| compound | space group | system | functional | remark | result |
|---|---|---|---|---|---|
| corundum-type gallium(III) oxide | - | +2% [0001] uniaxial strain, lateral dimensions fixed | GFN1-xTB (tight binding) | - | energy relative to the unstrained cell 2.725 meV/atom; uniaxial stress, positive in tension 4.104 GPa |
| GaO3Sc | No. 194 | (11-20) plane strained biaxially by +2.4% | r2SCAN | - | calculated smallest direct gap 3.407 eV |
| AuCuIn2O4 | No. 12 | uniaxial strain ∥ [100]: -0.8% | vdW-DF | - | mean electron mass 0.53 m_e |
| ordered SnS1.5Se0.5 | - | two-dimensional structure, +1% in-plane biaxial strain | PBE | doubtful | ionization energy 6.18 eV |